Computed values

unsupported 6-cation-layer HfO2 (100) slab cleaved from the monoclinic P21/c phase, under -1.5% biaxial strain, clean surfaces
functional: PBEsol in Quantum ESPRESSO on r2SCAN+rVV10 geometries
remark: not checked against measurements
surface energy γ (mean of both faces, relative to the equally strained crystal): 1.86 J/m2

freestanding (110)-oriented tetragonal ZrO2 (P42/nmc) thin film with a thickness of 8 cation layers, Miller indices referred to a 3.6 × 3.6 × 5.2 Å cell, 2 H2O adsorbed per 26 Å² surface cell on each side
functional: one-shot HSE06 on r2SCAN+rVV10 orbitals and geometries
remark: the same calculation in r2SCAN+rVV10 missed its lab check
surface energy γ (mean of both faces, relative to the crystal and free H2O at 0 K): -0.11 J/m2
integral adsorption energy per H2O, starting from the uncovered film (negative for exothermic uptake): -1.490 eV